DFT results

Task: estimate the PBEsol on HSE06 geometries result for Re on Si's site in diamond cubic Si (Fd-3m) (charge +1, spin 1, about Td symmetry, nucleus: Re with 4 Si at 2.41 Å, part of the defect and with the most spin) (remark: another electronic state than HSE06's; not a gapped ground state in this method).
Answer: Voronoi atomic spin population ρ 0.425 electrons